DFT results

SrGeTeO6 (P312) by r²SCAN -> shear modulus 56 GPa, tensile modulus 144 GPa